[r²SCAN+rVV10] bare (100) face of TiN, surface N atom (bonded to 5 Ti, and to Hf of the adsorbate; 0.1 Å above the adsorbate-free surface's top heavy atom) beside intact adsorbed HfCl4, surface coverage 0.86 nm⁻²: smallest bond length d(N–Ti) = 2.10 angstrom, maximum bond distance r_max(N–Ti) = 2.23 angstrom, nitrogen–hafnium bond distance to the adsorbate = 2.02 angstrom